{"formula": "pristine α-Al2O3(1-102)", "case": "etch step *OH + *OH → *O + H2O(g) (H2O forming from OH and a neighbouring OH; once the site has reacted with 2 HF), computational cell spanning 1.22 nm² in the surface plane", "xc": "rev-vdW-DF2//r2SCAN+rVV10", "remark": "not checked against measurements; a better way to the gas may need less; the initial surface may have a lower form", "largest forward energy span between any two states of the reaction profile, including desorption [eV]": 3.77}
{"formula": "N out-diffusion at the Ru(10-11) surface", "case": "surface coverage of 4.5 N atoms per nm², 3 per supercell, most weakly adsorbed atom going from its most favorable site no deeper than 2.15 Å to its most favorable surface site, the rest left on the surface", "xc": "BEEF-vdW on rescaled rev-vdW-DF2 geometries", "remark": "not checked against measurements", "overall barrier height excluding zero-point energy [eV]": 0.00}